Q: What does PBEsol on r²SCAN+rVV10 geometries give for an unsupported 10-cation-layer (011) slab cleaved from ferroelectric o-ZrO<sub>2</sub> (Pca21) (polar axis c, bare, faces named by its polarization as cut) (remark: not checked against measurements; the film left that phase as it relaxed, and what it became depends on the search)?
A: The excess energy per surface area (mean of both faces, relative to the crystal) is 1.224 J/m², the energy relative to the bulk monoclinic (P21/c) phase is 341.3 meV per cation and the vacuum level at the polarization's positive face minus that at its negative face is 0.00 eV.

Q: What does one-shot HSE06 on r²SCAN+rVV10 orbitals and geometries give for an unsupported 6-cation-layer (001) slab cleaved from ferroelectric o-Hf<sub>0.5</sub>Zr<sub>0.5</sub>O<sub>2</sub> (Pca21) (polar axis c, Hf and Zr in alternate planes, in-plane lattice relaxed, with areas as cut, bare, faces named by its polarization as cut) (remark: not checked against measurements; the film left that phase as it relaxed, and what it became depends on the search)?
A: The excess energy per surface area (mean of both faces, relative to the crystal) is 0.816 J/m² and the energy relative to the bulk monoclinic (P21/c) phase is 291.2 meV per cation.

Q: What does r²SCAN+rVV10 give for a free-standing (011) film of 8 cation layers cut from polar orthorhombic (Pca21) HfO2 (polar axis c, with 1 NH3 taken up on each face per 37 Å² cell) (remark: not checked against measurements; includes the effect of the field from its faces' net charge; it may have no barrier to the lower form; only metastable)?
A: The excess energy per surface area (mean of both faces, relative to the crystal and free NH3 at 0 K) is 1.505 J/m², the energy relative to the bulk monoclinic (P21/c) phase and free NH3 at 0 K is 480.9 meV per cation and the energy above the lowest structure found for this film is 34 meV per cation.